HSE06 predicts that SrNbF6 (R-3m) has a theoretical E_g of 2.27 eV.

HSE06 gives HgZn3O4 (Pmn21) a cell volume per atom of 13.2 Å³ per atom.

r²SCAN+U gives MnSb2O4 (P42/mbc) a K_0 of 47 GPa.

HSE06 gives orthorhombic In2Mo3O12 a theoretical E_g (direct) of 5.66 eV, a theoretical energy gap including spin-orbit interaction of 5.62 eV, a ρ_calc of 3.68 g/cc and a decomposition energy (negative if stable) of -87 meV per atom.

r2SCAN predicts that the (0001) surface of TaFeIr2Al2 (P-3m1) has a surface energy σ of 1.84 J/m^2.

r²SCAN+U gives NiTi(PO4)2 (C2/m) a formation energy from the elements of -2.51 eV/atom.

r²SCAN+rVV10 predicts that PaO(OH)3·2H2O (Cm) (without spin polarization) has a cell volume per atom of 8.3 Å³ per atom.

r2SCAN predicts that the (100) surface of Li2CaNi3O8 (P4332) (on: anion) has an E_ads(H) on an anion of -2.34 eV.